HSE06 hybrid DFT gives orthorhombic Pt₆VTa in Cmmm an E_form of -0.7 eV/atom. r2SCAN meta-GGA gives SrGaP in P3m1 a density of 4.266 g cm⁻³, an average nearest-neighbour interatomic distance of 2.707 Å, a lattice constant a of 4.031 Å, a cell parameter along the c axis of 5.210 Å and an average P-site bond length (3 nearest neighbors) of 2.535 Å. HISS predicts that β-zirconium monosilicide (+1% biaxial strain in the (010) plane) (remark: doubtful) has an average v_F of 5.554 10⁵ m/s. HSE06 hybrid DFT gives MgCu2SiTe3Se in Cm a calculated bandgap of 1.7 eV. DFT-LDA predicts that tetragonal InAg₂Y in I4/mmm has a calculated bandgap of 0.0 eV. r2SCAN meta-GGA predicts that HfZr2Ru3 in P4/mmm (-4.5% uniaxial strain along [001], other dimensions held) (remark: without LO-TO splitting) has a maximum zone-center phonon frequency (no LO-TO splitting) of 288 cm⁻¹. DFT (PBEsol) gives tetragonal Ga₂AgAsS₂ in I-4m2 a maximum zone-centre vibrational frequency of the computational cell of 337.9 cm⁻¹. DFT-LDA gives monoclinic CaGeI₄ in C2/m a lowest q = 0 optical phonon frequency ν_opt (minus sign if imaginary) of 41.19 cm⁻¹.